calcium lanthanum iron oxide (CaLa3Fe4O12) (space group Pm, #6), V_{O}[0] defect (site 5 of 8), 40-atom cell, from the pure elements by r2SCAN+rVV10 (remark: doubtful: it includes the strain energy of another functional's geometry) => E_f 3.6 eV